DFT results

MnV4O5 (Immm) by r2SCAN+U -> mean atomic volume 10.3 Å³ per atom